Calculated properties

## Te₃Se (P3m1, No. 156)
r2SCAN+rVV10 results
net spin moment: 0.0 μB/atom

## Ti₃Nb₃Ga₂ (R32, No. 155)
PBEsol results
net spin moment: 0.0 μB/atom

## TaAlSi (Cmcm, No. 63)
r2SCAN results
net spin moment: 0.0 μB/atom

## Li₃Ti₂V₃FeCo₄Ge₅ (Imm2, No. 44)
r2SCAN+rVV10 results
net spin moment: 0.0 μB/atom